Simulation summary

We ran ωB97X-D3(BJ) on the silyl-transfer reaction TaF$_5$ + Si$_2$Cl$_6$ → Ta(SiCl$_3$)F$_4$ + SiCl$_3$F in the gas phase and found that its ΔS of reaction at 1 bar and 298 K is 17.7 J/(mol K) and its reaction zero-point energy change ΔE$_{ZPE}$ is 0.9 kJ mol⁻¹.
When the reaction O-H* + Ru(EtCp)(dmpd) → O-Ru(EtCp)* + Hdmpd (Ru(EtCp)(dmpd) = (2,4-dimethylpentadienyl)(ethylcyclopentadienyl)ruthenium) on amorphous Ta2O5 with 4.7 OH per nm² (1.27 nm² cell, gas at 10 Pa) is calculated with transition-state theory on ωB97M-V//r2SCAN+rVV10 (remark: r2SCAN+rVV10 missed its lab check on sticking probabilities; a lower path may exist; one patch of a glass that a learned potential made; the product can fall back, so it assumes a further step that takes 1 s; the saddle may be that of another motion; the slab has a lower form; with estimated vibrations), the lg(r$_{net}$ / s⁻¹) per site, competing pathways excluded, T = 150 °C is -6.6, the lg(r$_{net}$ / s⁻¹) per site, competing pathways excluded, T = 250 °C is -3.7, the lg(r$_{net}$ / s⁻¹) per site, competing pathways excluded, T = 350 °C is -2.2 and the lg(r$_{net}$ / s⁻¹) per site, competing pathways excluded, T = 450 °C is -1.3.
When δ-Al$_3$Ni$_2$ (structure optimized with r2SCAN) is calculated with r2SCAN, the average carrier speed at the Fermi level is 8.38 ×10⁵ m/s.
When rutile-phase TiO$_2$ containing 2 Sc in place of Ti and 1 vacant O site per 8 formula units (lowest-energy configuration found, (101) film coherently strained to MoO$_2$, space group P1, ideal rutile axes) is calculated with LDA (remark: not checked against measurements), the lattice constant a is 4.581 Å, the lattice parameter b is 4.817 Å, the unit-cell dimension c is 2.997 Å, the volume per formula unit is 32.98 Å³ and the greatest deviation of any interaxial angle from 90° is 3.7 °.
When substitutional N on the O site in amorphous In-Ga-O (In:Ga = 1:5) (charge -1, as a nitride ion, with N bonded to Ga at 1.82 Å, Ga at 1.83 Å, In at 2.07 Å) is calculated with r2SCAN (remark: a learned potential made the glass), the highest harmonic wavenumber of the defect with the host atoms frozen is 779 cm⁻¹ and the Bader partial charge on that nitrogen is -1.55 e.
When N on S's site in free-standing monolayer MoSSe (Janus 2H) is calculated with HSE06 (remark: such values missed their lab check), the acceptor ionization energy (0/-) is 1.10 eV, the charge-state transition level (0/-) under the CBM is 1.00 eV and the ε(0/-1) vs. vacuum is -4.96 eV.
We ran r2SCAN on 4H-SiC (P63mc) with As on 6.25% of the Si sites (3.0×10²¹ cm⁻³) (periodic array of neutral dopants, site beside 4 C (quasi-cubic), at the undoped r2SCAN lattice, site symmetry 3m) (remark: not checked against measurements; another form is close in energy, and other methods may prefer it) and found that its average bond length around As is 1.936 Å, its distance from As to its closest neighboring atom is 1.932 Å, its longest bond length around As is 1.937 Å, its deviation of the arsenic position from the ideal site is 0.01 Å, its average first-nearest-neighbor (1NN) distance at the host site prior to substitution is 1.885 Å and its mean stress-free linear lattice strain is 0.323 %.
We ran harmonic transition-state theory on RPBE//rev-vdW-DF2 on the reaction Ni(Me-amd)2* → Ni(Me-amd)* + Me-amd* on Al/Ni-terminated NiAl(110) precovered with 4.9 CN per nm² (1.64 nm² cell, Me-amd: N,N'-dimethylacetamidinate) (remark: the saddle has no imaginary mode on a rigid slab; the barrier may be too low, as DFT didn't follow the whole path; may be too fast, as any rise to the separated fragments isn't counted) and found that its lg(k$_{rev}$/s⁻¹) at 300 °C, site-normalised, unit coverages is -1.2.
We ran r2SCAN on molybdenum (Im-3m) (under (123)[-1-11] shear, all other stress components relaxed) and found that its Mo–Mo distance for the most elongated Mo–Mo neighbor pair under 17.5% shear strain is 3.410 Å, its Mo–Mo distance for the most elongated Mo–Mo neighbor pair under 19.2% shear strain is 3.440 Å and its Mo–Mo distance for the most elongated Mo–Mo neighbor pair under 21% shear strain is 3.470 Å.
We ran B2GP-PLYP-D3(BJ)//ωB97X-D3(BJ) on the electron-induced cleavage of a free Mn(CO)4 molecule into neutral Mn(CO)3, the CO⁺ fragment ion and 2 outgoing electrons (remark: not checked against measurements; the double hybrid and the other functionals disagree; a ground state's spin is unsure; spin-contaminated) and found that its thermodynamic threshold energy at 0 K is 16.20 eV.
When the gas-phase reaction H2O + Si(NH2)(OSiH3)3 → NH3 + Si(OH)(OSiH3)3 (second reactant: a molecular model of an amino group on oxide; surface modeled: silicon oxynitride) is calculated with CCSD(T)//ωB97X-D3(BJ) (remark: not checked against measurements), the ΔH‡ (298 K, singlet path, vs. separated reactants) is 90.9 kJ mol⁻¹.
When initially bare rutile TiO2(110), after adsorbing 1.7 HBr per nm² (1.15 nm² cell) is calculated with r2SCAN+rVV10 (remark: from a provisional projection; sensitive to the slab's thickness), the ICOHP(Br-Ti), mean for added Br bonded to 1 Ti is -3.82 eV and the mean Br-Ti bond order (ICOBI) for added Br bonded to 1 Ti is 0.88.
When a C atom (bonded to 3 H and C; one of 2 alike) of intact adsorbed acetone on a-HfO$_2$ (6.7 OH/nm²) (areal coverage of 0.84 per square nanometer) is calculated with r2SCAN on r2SCAN+rVV10 geometries (remark: one small patch, and a learned potential made the glass; a bond of the surface opens), the ground-state partial charge on C from Bader analysis is 0.02 e, the Bader atomic charge q(C) in the core-hole final state, hole charge counted is -1.12 e, the gain in QTAIM electron population of the adsorbate due to the core hole (exaggerates the charge transfer) is 0.19 and the range (max − min) of C 1s shifts over like atoms in the initial-state approximation is 0.17 eV.
When layered hexagonal (held flat) GaN with Mg on 8.33% of the cation sites and Si on 8.33% of the cation sites (stress-free, one quasi-random Ga40Mg4Si4N48 cell) is calculated with PBEsol (remark: not checked against measurements), the a is 3.317 Å and the cell length c is 4.602 Å.
When the CHCHCH$_2$O + O → CCHCH$_2$O + OH reaction with all species adsorbed on Co(0001) is calculated with harmonic transition-state theory on rev-vdW-DF2 (remark: this method missed its lab check on barriers), the log10 of the site-normalized forward rate constant in s⁻¹ at unit coverages, 200 °C is 3.8, the log10 of the site-normalized forward rate constant in s⁻¹ at unit coverages, 300 °C is 5.5, the log10 of the site-normalized forward rate constant in s⁻¹ at unit coverages, 400 °C is 6.7 and the lg(k$_{rev}$/s⁻¹) at 300 °C, site-normalised, unit coverages is 5.5.
When the gas-phase dissociative electron attachment e⁻ + NbMe5 → NbMe4⁻ + CH3 is calculated with PBE0-D3(BJ)//ωB97X-D3(BJ) (remark: not checked against measurements), the thermodynamic threshold energy at 0 K is 1.17 eV.
We ran PBEsol ΔSCF on r2SCAN+rVV10 geometries on a surface Pt atom (bonded to 9 Pt, and to Mo of the adsorbate; 0.1 Å above the adsorbate-free surface's top heavy atom; one of 2 alike) beside the adsorbed product of the step MoO2Cl* → MoO2* + Cl* (earlier: MoO2Cl2 dissociates at its bond to Cl) on pristine platinum (111) substrate (areal coverage of 0.94 per square nanometer) (remark: its lab check passed, but had no case like this; the program warned about the relaxation's electronic state; the product may have lower forms) and found that its binding energy E$_b$ of the platinum 4f7/2 level with respect to the Fermi energy after calibration to one experimental line is 71.41 eV and its binding energy offset of the platinum 4f7/2 photoemission peak from the substrate's own peak is 0.34 eV.
When a N$_\text{O}$ center in α-gallium oxide (defect charge -1, concentration 1e20 cm⁻³, carrier-phonon scattering not included) is calculated with r2SCAN + T-matrix and Boltzmann transport (remark: this method missed its lab check on dopants that give free carriers; the defect's scattering is probably a little low), the ⟨τ$_{ph}$-def⁻¹⟩ at 1.5 THz is 0.11 ns⁻¹, the ⟨τ$_{ph}$-def⁻¹⟩ at 2 THz is 0.44 ns⁻¹, the ⟨τ$_{ph}$-def⁻¹⟩ at 3 THz is 5.4 ns⁻¹, the ⟨τ$_{ph}$-def⁻¹⟩ at 4 THz is 28 ns⁻¹, the ⟨τ$_{ph}$-def⁻¹⟩ at 6 THz is 21 ns⁻¹ and the ⟨τ$_{ph}$-def⁻¹⟩ at 8 THz is 42 ns⁻¹.
We ran r2SCAN+rVV10 on a surface Si atom (bonded to 3 Si and 4 Ti, and to C of the adsorbate; 0.1 Å above the adsorbate-free surface's top heavy atom) beside intact adsorbed pyrrole on clean C54-TiSi$_2$(001) slab (areal coverage of 0.64 per square nanometer) (remark: the thin slab distorts; the surface is metastable, as it has a lower form) and found that its shortest Si–Si bond length is 2.53 Å, its longest Si-Si bond distance is 2.59 Å, its distance from Si to its nearest bonded Ti neighbour is 2.66 Å, its longest Si-Ti bond distance is 3.06 Å and its Si–C bond length to the adsorbate is 2.02 Å.
We ran ωB97X-D3(BJ) on the gas-phase oxidative addition Pt(CH3)2(cod) + HI → PtH(CH3)2(cod)I (cod: 1,5-cyclooctadiene) (remark: a species has a lower, rearranged form; the path may end in a higher isomer of the product) and found that its Hirshfeld (stockholder) charge of platinum in the product is 0.45 e.
We ran HISS + transition-state theory with a kT/h prefactor on an O vacancy near the interface of Al2O3 on Al0.25Ga0.75N(0001) (0.8 Å into the amorphous Al2O3 from interface 1, the Ga face, (0001), of Al0.25Ga0.75N against Al2O3, total charge 0, reaction: the O vacancy + H2 → 2 H on its cations) (remark: one path at one site in one model; an end point may not be fully relaxed; more than one step, with one saddle converged; the path dips below its end; the products have a lower arrangement; not checked against measurements) and found that its log10 of the reverse-reaction rate per second with zero-point vibrational energy correction, 125 °C is -0.3 and its log10 of the reverse-reaction rate per second with zero-point vibrational energy correction, 400 °C is 5.3.
When the mean line of the regular O atoms inside the amorphous ZrO2 in a stack of ZrO$_2$/SiO$_2$ (IL)/Si(001) is calculated with PBEsol ΔSCF on HSE06 geometries (remark: one small model of the interface; includes this model's interface dipole), the E$_B$(O 1s) relative to the Si VBM, calibrated with one experimental line is 530.91 eV.
When a Li$_\text{In}$ center in zinc-blende indium arsenide (dopant-favourable growth limit, (Δμ_Li, Δμ_In) = (-1.14, -0.72) eV with respect to the elements) is calculated with r2SCAN+rVV10 with HSE06 band edges + a hydrogenic model with r2SCAN's band mass (remark: not checked against measurements), the defect formation energy ΔH$_D$,q (q = 0, E$_F$ = E$_V$) is 2.07 eV and the defect formation energy ΔH$_D$,q (q = -1, E$_F$ = E$_V$) is 2.09 eV.
When a Zn atom (neighbours O at 1.91, 1.94, 1.96 and 2.15 Å; nearest metal Ga at 2.90 Å; 3.14 Å from the defect) at an O vacancy (charge +2; the missing O was bonded to 3 Ga; nearest metals Ga at 2.0 Å, Ga at 2.1 Å, Ga at 2.2 Å, Zn at 2.7 Å and Zn at 3.1 Å) in amorphous mixed oxide of indium, gallium and zinc in the atomic proportions 1:2:1 is calculated with HSE06 ΔSCF on r2SCAN geometries (remark: not checked against measurements; a learned potential made the glass; without the cell's charged background, about 0.2 eV higher per unit of positive charge), the Zn 2p core-level shift (CLS) from the mean Zn binding energy in the pristine film is -0.26 eV.
We ran LDA on ZnO in the wurtzite structure ((0001) film, 0% biaxial strain, single-domain) (remark: not checked against measurements) and found that its e33 piezoelectric coefficient is 1.32 C m⁻², its e31 piezoelectric coefficient is -0.69 C m⁻², its e15 piezoelectric coefficient is -0.53 C m⁻² and its effective piezoelectric stress coefficient e$_{31}$,f of a clamped film is -1.37 C m⁻².
When HfO$_2$:Al,Ti (antipolar Pbca, Al = 6.25% of cations, Ti = 3.12% of cations, compensating V_O = 1.56% of O sites) (zero pressure, one Hf$_{29}$Al$_2$TiO$_{63}$ SQS) is calculated with LDA (remark: not checked against measurements), the smallest pseudocubic lattice constant is 4.929 Å, the b$_{pc}$ (a$_{pc}$ ≤ b$_{pc}$ ≤ c$_{pc}$) is 4.970 Å and the longest pseudocubic lattice constant is 5.144 Å.
When the vapor-phase elimination of atomic F from WF$_6$ to give WF$_5$ is calculated with r2SCAN-D4//ωB97X-D3(BJ) (remark: not checked against measurements), the ΔE$_{diss}$(0 K) is 5.41 eV.
When W substituting for Ru at the Σ3 (111)[1-10] symmetric tilt grain boundary in RuAl with the CsCl structure (1 solute atom per 0.62 nm²) is calculated with RPBE (remark: not checked against measurements), the energy of the solute at its most stable segregation site minus that on a substitutional site in bulk RuAl is -0.79 eV.
When gaseous SiMe(OSiH3) (name: methyl(siloxo)silicon) is calculated with ωB97M-V//ωB97X-D3(BJ), the Si 3p contribution to the hole orbital after ionisation without geometry relaxation is 38 %, the Si 3s contribution to the hole orbital after ionisation without geometry relaxation is 26 %, the C 2p contribution to the hole orbital after ionisation without geometry relaxation is 15 %, the O 2p contribution to the hole orbital after ionisation without geometry relaxation is 10 % and the root-mean-square radius of the orbital emptied on vertical ionisation is 1.7 Å.
We ran r2SCAN on an O atom (bonded to 2 In and 1 Ga at 1.78 to 2.09 Å) in amorphous InGaZnO$_4$ cooled from the melt at 270 K/ps (sample 7, generated by quenching, no defect introduced) (remark: such values missed their lab check; a learned potential made the glass) and found that its ¹⁷O quadrupole coupling constant (C_Q) is 5.67 MHz and its asymmetry parameter η of the electric field gradient tensor is 0.26.
When an isolated slab with 6 metal-atom layers built from bulk P42/nmc ZrO$_2$ in the (101) orientation (indexed with a = 3.6 Å, b = 3.6 Å, c = 5.2 Å, no adsorbates) is calculated with one-shot HSE06 on r2SCAN+rVV10 orbitals and geometries (remark: not checked against measurements; the k-mesh can miss a band edge), the IP (average of both sides) is 7.88 eV, the mean electron affinity of the two faces is 2.45 eV and the calculated band gap (counting any surface states) is 5.44 eV.
When the etch step F2(g) → F (on a further Ge) + F (on the site's own Ge), with none of the surface's bonds parted (the first reaction of F2 near the Ge-Si dimer bond of (*Ge)2(*SiF)GeF) on Si$_{0.5}$Ge$_{0.5}$(100) 2×1 with a single F bonded to each dimer atom (1.22 nm² surface cell) is calculated with RPBE//r2SCAN+rVV10 (remark: not checked against measurements; one random arrangement of the alloy), the adsorption energy E$_{ads}$ prior to reaction, with negative values for exothermic adsorption is 0.20 eV.